DFT results

Ca2YAg (1 1 0) (P4mm), 5.2 Å slab by DFT-r2SCAN -> calculated E_g 0.0 eV
BaNiRuGe2 (I-4m2) by DFT-r2SCAN -> atomic volume 21 A^3/atom